Formula  Symmetry  Method  Result
Rh<sub>2</sub>HfAl  P4/mmm  r²SCAN  Rh 4d orbital occupancy per atom 8.4; centroid of the occupied Rh 4d PDOS (E<sub>F</sub> = 0) -3.49 eV; Hf 5d orbital occupancy per atom 2.8; centroid of the occupied Hf 5d PDOS (E<sub>F</sub> = 0) -3.75 eV; Al 3p orbital occupancy per atom 2.2; centroid of the occupied Al 3p PDOS (E<sub>F</sub> = 0) -4.24 eV
Sr<sub>4</sub>Al<sub>6</sub>MoO<sub>16</sub>  I-4m2  r²SCAN  Al 3p orbital occupancy per atom 0.7; aluminum 3p band centre (filled states only, valence band top at zero) -2.93 eV; Mo 4d orbital occupancy per atom 3.5; molybdenum 4d band centre (filled states only, valence band top at zero) -4.03 eV; O 2p orbital occupancy per atom 5.2; oxygen 2p band centre (filled states only, valence band top at zero) -2.05 eV
Y<sub>17</sub>Mg<sub>11</sub>Pt<sub>8</sub>  Pmmm  r²SCAN  Y 4d orbital occupancy per atom 2.3; centroid of the occupied Y 4d PDOS (E<sub>F</sub> = 0) -1.88 eV; Pt 5d orbital occupancy per atom 9.0; centroid of the occupied Pt 5d PDOS (E<sub>F</sub> = 0) -3.62 eV
Pd<sub>7</sub>ZnSb<sub>2</sub>As<sub>2</sub>  I4/mmm  r²SCAN  Sb 5p orbital occupancy per atom 3.1; centroid of the occupied Sb 5p PDOS (E<sub>F</sub> = 0) -3.23 eV; As 4s orbital occupancy per atom 1.7; centroid of the occupied As 4s PDOS (E<sub>F</sub> = 0) -11.27 eV; As 4p orbital occupancy per atom 3.4; centroid of the occupied As 4p PDOS (E<sub>F</sub> = 0) -3.60 eV
BaVMo<sub>2</sub>O<sub>8</sub>  P-3m1  r2SCAN+U  O 2p orbital occupancy per atom 4.8; oxygen 2p band centre (filled states only, valence band top at zero) -5.20 eV
In<sub>2</sub>S<sub>3</sub>  C2/m  r²SCAN  In 5s orbital occupancy per atom 0.9; indium 5s band centre (filled states only, valence band top at zero) -6.21 eV; In 5p orbital occupancy per atom 1.5; S 3p orbital occupancy per atom 4.7; sulfur 3p band centre (filled states only, valence band top at zero) -2.25 eV
CrAl  Fd-3m  r²SCAN  Cr 3d orbital occupancy per atom 5.2; chromium 3d band centre (filled states only, valence band top at zero) -1.93 eV; Al 3p orbital occupancy per atom 2.4; aluminum 3p band centre (filled states only, valence band top at zero) -3.70 eV
Ca<sub>6</sub>Cu<sub>3</sub>Ge<sub>5</sub>  Cm  r²SCAN  Cu 3d orbital occupancy per atom 9.8; centroid of the occupied Cu 3d PDOS (E<sub>F</sub> = 0) -2.87 eV; Ge 4s orbital occupancy per atom 1.6; centroid of the occupied Ge 4s PDOS (E<sub>F</sub> = 0) -8.33 eV; Ge 4p orbital occupancy per atom 3.7; centroid of the occupied Ge 4p PDOS (E<sub>F</sub> = 0) -2.21 eV
YCrB<sub>4</sub>  Pbam  r²SCAN  Y 4d orbital occupancy per atom 2.0; centroid of the occupied Y 4d PDOS (E<sub>F</sub> = 0) -3.98 eV; Cr 3d orbital occupancy per atom 4.9; centroid of the occupied Cr 3d PDOS (E<sub>F</sub> = 0) -2.62 eV; B 2p orbital occupancy per atom 2.5; centroid of the occupied B 2p PDOS (E<sub>F</sub> = 0) -4.39 eV
Li<sub>2</sub>MnF<sub>5</sub>  C2/c  r2SCAN+U  Mn 3d orbital occupancy per atom 4.8; manganese 3d band centre (filled states only, valence band top at zero) -3.44 eV; F 2p orbital occupancy per atom 5.7; fluorine 2p band centre (filled states only, valence band top at zero) -3.53 eV
Ca<sub>2</sub>Pd<sub>4</sub>Zn<sub>5</sub>  Fmmm  r²SCAN  Pd 4d orbital occupancy per atom 9.6; centroid of the occupied Pd 4d PDOS (E<sub>F</sub> = 0) -3.10 eV; Zn 3d orbital occupancy per atom 10; centroid of the occupied Zn 3d PDOS (E<sub>F</sub> = 0) -7.46 eV
C<sub>9</sub>H<sub>9</sub>NO<sub>2</sub>  P-1  r2SCAN+rVV10  C 2p orbital occupancy per atom 2.7; carbon 2p band centre (filled states only, valence band top at zero) -4.38 eV; H 1s orbital occupancy per atom 0.6; hydrogen 1s band centre (filled states only, valence band top at zero) -5.33 eV; O 2p orbital occupancy per atom 4.6; oxygen 2p band centre (filled states only, valence band top at zero) -2.65 eV
Tl<sub>2</sub>SnCl<sub>6</sub>  Fm-3m  r2SCAN+rVV10  Tl 6s orbital occupancy per atom 2.0; thallium 6s band centre (filled states only, valence band top at zero) -2.46 eV; Tl 6p orbital occupancy per atom 0.7; Sn 5s orbital occupancy per atom 1.0; tin 5s band centre (filled states only, valence band top at zero) -7.72 eV; Sn 5p orbital occupancy per atom 1.8
Ca2MnB10  Pbam  r²SCAN  Mn 3d orbital occupancy per atom 5.5; centroid of the occupied Mn 3d PDOS (E<sub>F</sub> = 0) -3.16 eV; B 2p orbital occupancy per atom 2.6; centroid of the occupied B 2p PDOS (E<sub>F</sub> = 0) -4.43 eV
RbIn<sub>2</sub>NpBr<sub>6</sub>  R3  r2SCAN+U  Np 5f orbital occupancy per atom 4.2; neptunium 5f band centre (filled states only, valence band top at zero) -0.37 eV; Br 4p orbital occupancy per atom 5.4; bromine 4p band centre (filled states only, valence band top at zero) -2.45 eV
Ba<sub>2</sub>Sr<sub>5</sub>Sb<sub>3</sub>O<sub>2</sub>  I4/mmm  r2SCAN+rVV10  Ba 5p orbital occupancy per atom 6.0; centroid of the occupied Ba 5p PDOS (E<sub>F</sub> = 0) -14.80 eV; Sb 5s orbital occupancy per atom 1.8; centroid of the occupied Sb 5s PDOS (E<sub>F</sub> = 0) -9.68 eV; Sb 5p orbital occupancy per atom 4.9; centroid of the occupied Sb 5p PDOS (E<sub>F</sub> = 0) -2.85 eV
K3HoV2O8  P-3m1  r²SCAN  O 2p orbital occupancy per atom 4.9; oxygen 2p band centre (filled states only, valence band top at zero) -1.68 eV
Pd<sub>4</sub>TlSb<sub>2</sub>As  Imm2  r²SCAN  Pd 4d orbital occupancy per atom 9.3; centroid of the occupied Pd 4d PDOS (E<sub>F</sub> = 0) -3.48 eV; Tl 6s orbital occupancy per atom 1.6; centroid of the occupied Tl 6s PDOS (E<sub>F</sub> = 0) -6.14 eV; Tl 6p orbital occupancy per atom 1.7; Sb 5s orbital occupancy per atom 1.6
Sc4MgRu  P4/mmm  r²SCAN  Sc 3d orbital occupancy per atom 1.9; centroid of the occupied Sc 3d PDOS (E<sub>F</sub> = 0) -1.12 eV; Ru 4d orbital occupancy per atom 7.6; centroid of the occupied Ru 4d PDOS (E<sub>F</sub> = 0) -2.00 eV
BiCd<sub>2</sub>HfO<sub>6</sub>  R3  r²SCAN  Hf 5d orbital occupancy per atom 1.7; centroid of the occupied Hf 5d PDOS (E<sub>F</sub> = 0) -4.25 eV; O 2p orbital occupancy per atom 5.1; centroid of the occupied O 2p PDOS (E<sub>F</sub> = 0) -3.25 eV
Sc<sub>6</sub>SiAs<sub>2</sub>Te<sub>3</sub>  C2/m  r²SCAN  As 4p orbital occupancy per atom 4.1; centroid of the occupied As 4p PDOS (E<sub>F</sub> = 0) -3.36 eV; Te 5s orbital occupancy per atom 1.7; centroid of the occupied Te 5s PDOS (E<sub>F</sub> = 0) -12.30 eV; Te 5p orbital occupancy per atom 4.7; centroid of the occupied Te 5p PDOS (E<sub>F</sub> = 0) -3.92 eV
Mn<sub>4</sub>(PO<sub>4</sub>)<sub>3</sub>  Cc  r2SCAN+U  Mn 3d orbital occupancy per atom 5.1; manganese 3d band centre (filled states only, valence band top at zero) -3.05 eV; P 3p orbital occupancy per atom 1.0; phosphorus 3p band centre (filled states only, valence band top at zero) -6.56 eV; O 2p orbital occupancy per atom 5.1; oxygen 2p band centre (filled states only, valence band top at zero) -4.36 eV
La<sub>9</sub>In<sub>4</sub>  I4/m  r²SCAN  La 5d orbital occupancy per atom 2.2; centroid of the occupied La 5d PDOS (E<sub>F</sub> = 0) -1.15 eV; La 4f orbital occupancy per atom 0.1; centroid of the occupied La 4f PDOS (E<sub>F</sub> = 0) -0.75 eV; In 5s orbital occupancy per atom 1.2; centroid of the occupied In 5s PDOS (E<sub>F</sub> = 0) -5.29 eV
C12H16Cl4CuN2  C2/c  r2SCAN+rVV10  C 2p orbital occupancy per atom 2.8; carbon 2p band centre (filled states only, valence band top at zero) -5.16 eV; Cl 3p orbital occupancy per atom 5.6; chlorine 3p band centre (filled states only, valence band top at zero) -1.57 eV